AlBAs2 (P-4m2), -1.5% biaxial strain in the (001) plane
functional: HSE06
calculated band gap: 1.06 eV

HfScAu8Zn2 (P-1)
functional: optB88-vdW
density of states within about 0.4 eV of the Fermi level: 0.347 states/eV per atom

CdZn5S5Se (P3m1)
functional: PBEsol
elastic constant C13: 44.99 GPa
elastic constant C33: 135.7 GPa
elastic constant C44: 24.58 GPa
Poisson's ratio (Hill average): 0.321
longitudinal speed of sound in a polycrystal: 4.937 km/s
transverse speed of sound in a polycrystal: 2.534 km/s

Ta2AgAl (I4/mmm)
functional: LDA
volume: 16.2 Å³ per atom